{"formula": "wurtzite AlN", "case": "hydrogen interstitial next to a nitrogen interstitial, charge +1, spin 1/2, about C1 symmetry, nucleus: Al with 4 N at 1.84 to 1.88 Å, 1.86 Å from the atom with the most spin", "xc": "PBEsol on HSE06 geometries", "remark": "the isotropic part lacks core polarization", "²⁷Al Fermi contact coupling A_iso [MHz]": -18.3, "²⁷Al dipolar hyperfine coupling b (A∥ = a_iso + 2b) [MHz]": 0.48}
{"formula": "alpha-Al2O3", "sg": "R-3c", "case": "Fe on Al's site, charge 0, spin 5/2, about C3 symmetry, nucleus: Al with 6 O at 1.85 to 1.97 Å, 2.82 Å from the atom with the most spin, mean of 3 alike", "xc": "r2SCAN on HSE06 geometries", "remark": "the isotropic part lacks core polarization", "²⁷Al Fermi contact coupling A_iso [MHz]": 0.57, "²⁷Al dipolar hyperfine coupling b (A∥ = a_iso + 2b) [MHz]": 0.84}